Crystal; Space group; System; Theory; Remark; Voronoi spin population of the atom [electrons]; net s-electron spin within the atom's projector augmented-wave sphere [electrons]; Spin-up minus spin-down p occupation in the atom's PAW sphere [electrons]; Nd↑ − Nd↓ in the atom's PAW sphere [electrons]
diamond cubic Si; Fd-3m; Sn on Si's site next to interstitial H, charge 0, spin 1/2, about C3v symmetry, nucleus: Si with 3 Si at 2.34 to 2.35 Å and 1 Sn at 2.55 Å, 2.55 Å from the atom with the most spin, mean of 3 alike; HSE; "this charge is never the stable one; sensitive to the k-mesh"; 0.035; 0.001; 0.010; 0.002